According to HISS, Ru on Ti's site in tetragonal SrTiO3 (I4/mcm) (net spin 1 μB at charge -1 and 0 μB at charge -2) (remark: depends on the cell's size; may include a distortion of the host itself; such values missed their lab check) has a relaxation energy in charge state -1, from the equilibrium geometry of charge state -2 of 0.75 eV, a S (q = -1, from the q = -2 geometry) of 17, an effective phonon energy at charge -1, -1/-2 configuration coordinate of 33 meV, a relaxation energy in charge state -2, from the equilibrium geometry of charge state -1 of 0.74 eV, a S (q = -2, from the q = -1 geometry) of 16 and an effective phonon energy at charge -2, -1/-2 configuration coordinate of 34 meV.
At the r²SCAN+rVV10 level, the reaction SnCl2(g) + H* → SnHCl2* (insertion in a surface bond) at a surface Sn atom next to Ge on hydrogen-covered germanium (001) 2×1 surface (2.56 nm² supercell) shows an interatomic distance of the newly created Sn-Sn bond in the reaction product of 2.79 Å and a d(Sn-H) of the new bond, product of 1.72 Å.
At the hybrid DFT (HSE06) level, the Tc<sub>In</sub> defect in cubic InP (F-43m, cubic) (total magnetic moment 1 μB for q = +1 and 0 μB for q = 0) (remark: from an extrapolated curve; such barriers missed their lab check, and real ones can be far lower) shows a classical hole trapping barrier from configuration-coordinate potential energy curves, defect charge 0 before capture of 0.24 eV.
At the DFT (r2SCAN) level, a Ga atom (bonded to 5 O; 3.84 Å from the defect) at interstitial H (charge -1; as H on metal; nearest metals Ga at 1.6 Å, Ga at 1.6 Å, Ga at 2.5 Å, Ga at 3.1 Å and Ga at 3.3 Å) in a-InGaZnO (In:Ga:Zn = 1:4:1) (remark: not checked against measurements; a learned potential made the glass; usually not the lowest form at this charge; includes a lasting rearrangement of the glass; without the cell's charged background, about 0.2 eV higher per unit of positive charge; with the core hole its sign may differ) shows a Ga 1s BE shift (initial state only) vs. mean Ga BE of the defect-free film of 0.00 eV and an initial-state chemical shift of the Ga 1s XPS binding energy from the same atom's defect-free value of 0.03 eV.
At the DD-r²SCAN level, the N<sub>Te</sub> defect in ZnTe (zinc telluride) (F-43m, cubic) (lowest formation energy configuration for each q) (remark: not checked against measurements) shows a principal value of the isotropic elastic dipole tensor, P, for q = -1 and E<sub>F</sub> = E<sub>VBM</sub> (positive = expansive) of -15.4 eV.
At the optB86b-vdW on r²SCAN geometries level, vacancy-assisted platinum migration in HfC (hafnium carbide) (Fm-3m, cubic) (occupying the C lattice site, associated with a missing C atom) (remark: not checked against measurements) shows an E<sub>b</sub>(solute–vacancy), with E<sub>b</sub> > 0 for attraction of 0.23 eV.
According to DFT (r2SCAN), an O atom (bonded to 3 In and 1 Zn; 3.04 Å from the defect) at interstitial H (charge -1; as H on metal; nearest metals Zn at 1.7 Å, In at 2.0 Å, Zn at 2.5 Å, In at 3.1 Å and In at 3.3 Å) in amorphous indium-zinc oxide (2:1 In:Zn) (remark: such values missed their lab check; a learned potential made the glass; usually not the lowest form at this charge; includes a lasting rearrangement of the glass) has a C_Q (e²qQ/h) of ¹⁷O of 1.64 MHz and an asymmetry parameter of the nuclear quadrupole interaction of 0.12.
At the rev-vdW-DF2 level, CCHCHC* → CHCHC* + C* on Rh(100) shows a TS bond distance of the cleaving C–C bond of 1.78 Å, a ν‡ (magnitude of the imaginary frequency, fixed slab) of 279 cm⁻¹, a net adsorbate charge at the transition state from Bader analysis of -0.79 e and a change in forward activation energy on including zero-point energy of -0.06 eV.
At the PBEsol ΔSCF on r²SCAN+rVV10 geometries level, an F atom (bonded to C; one of 6 alike) of intact adsorbed hexafluorobutadiene on bare Ir(111) (coverage 0.98 per nm²) (remark: not checked against measurements) shows a ΔE<sub>B</sub>(F 1s) + Φ(adsorbate-free surface), relative to the average over 6 F bonded to C in gaseous C<sub>4</sub>F<sub>6</sub> of -3.48 eV.
According to r²SCAN+rVV10, the band of the bend of OH bonded to Si and Y (one mode per cell) at the reacting site before the step Y-O-H* + HfCl4 → Y-O-HfCl3* + HCl (earlier: YCp3 binds at O-H and loses Cp as CpH, then H2O replaces the grafted group's Cp with OH, releasing CpH (twice)) on (101) surface of α-cristobalite SiO<sub>2</sub> with 4.9 Q³ silanols/nm² (1.6 nm² surface cell) (remark: not checked against measurements; one OH had gained or lost an atom beforehand, which the equation doesn't show; noisy force constants) has a surface-normal component of the infrared intensity per cell of 63 km/mol.
According to ωB97M-V//ωB97X-D3(BJ), gaseous Nb(O)H(OiPr)2 (name: hydridodiisopropoxooxoniobium) has a cation energy change on optimisation from the neutral molecule's geometry (cation isomerises) of -3.41 eV.
At the LAK on r²SCAN geometries level, an O atom (bonded to 3 In and 1 Ga; 2.57 Å from the defect) at an O vacancy holding one H (charge +1; as H on metal; the missing O was bonded to 2 In and 2 Ga; nearest metals Ga at 2.0 Å, In at 2.0 Å, In at 2.2 Å, Ga at 2.5 Å and Ga at 3.7 Å) in amorphous indium-gallium oxide (2:1 In:Ga) (remark: such values missed their lab check; a learned potential made the glass) shows a C_Q (e²qQ/h) of ¹⁷O of -1.56 MHz.